We ran optB88-vdW//r2SCAN+rVV10 on tricarbonyl(trimethylenemethane)ruthenium adsorbed on a full inhibitor layer of CF3C2H4SH (bound by CF3C2H4SH → C3H4SF3* + ½ H2; 5.7 per nm²), less one molecule per cell, on clean (0001) surface of ruthenium (1.57 nm² supercell) (remark: not checked against measurements; the reference layer relaxed to a lower form) and found that its E_ads of the molecule (negative = bound) is -0.84 eV.
When trimethylgallium adsorbed on a full inhibitor layer of (dimethylamino)trimethylsilane (bound by SiMe3(NMe2) + H* → SiC3H9* + C2H7N; 2.8 per nm²), less one molecule per cell, on a-SiO2 with an OH site density of 4.1 sites/nm² (1.45 nm² supercell) is calculated with ωB97M-V//r2SCAN+rVV10 (remark: not checked against measurements; one patch of a glass that a learned potential made; the slab has a lower form), the E_ads of the molecule (negative = bound) is -0.67 eV.
When HfCl4 adsorbed on aminated m-HfO2(001) (3.8 μ-NH2 and 3.8 μ-OH per nm²) (1.06 nm² supercell) is calculated with r2SCAN+rVV10 (remark: not checked against measurements; the slab has a lower form), the E_ads of the molecule (negative = bound) is -2.40 eV.
When H2 adsorbed on a full inhibitor layer of thiophene (bound by thiophene → C4H3S* + ½ H2; 3.9 per nm²) on bare TiN(100) (1.78 nm² cell) is calculated with r2SCAN+rVV10 (remark: this method missed its lab check on layers' densities and losses), the E_ads of the molecule (negative = bound) is -0.23 eV.
When Hf(NO3)4 adsorbed on a full inhibitor layer of butanethiol (bound by BuSH → C4H9S* + ½ H2; 6.1 per nm²), less one molecule per cell, on clean (110) surface of tungsten (1.48 nm² supercell) is calculated with optB88-vdW//r2SCAN+rVV10 (remark: not checked against measurements; the adsorbed precursor is ionized, so this holds only at about one per cell; the reference layer relaxed to a lower form), the E_ads of the molecule (negative = bound) is -1.34 eV.
When dimethylbis(methylcyclopentadienyl)hafnium adsorbed on clean (110) surface of molybdenum (1.12 nm² supercell) is calculated with r2SCAN+rVV10 (remark: the adsorbed molecule has a nearly broken bond), the E_ads of the molecule (negative = bound) is -2.43 eV.
We ran ωB97M-V//r2SCAN+rVV10 on H2 adsorbed on amorphous Al2O3 with 7.2 OH per nm² after the reaction O-H* + CoCp(CO)2 → O-Co(CO)2* + CpH (1.11 nm² supercell) (remark: not checked against measurements; one patch of a glass that a learned potential made; the slab has a lower form) and found that its E_ads of the molecule (negative = bound) is -0.11 eV.
When H2 adsorbed on a full inhibitor layer of thiophene (bound by thiophene → C4H3S* + ½ H2; 4.7 per nm²) on bare Cu(111) (1.48 nm² cell) is calculated with rev-vdW-DF2//r2SCAN+rVV10 (remark: r2SCAN+rVV10 missed its lab check on layers' densities and losses), the E_ads of the molecule (negative = bound) is -0.05 eV.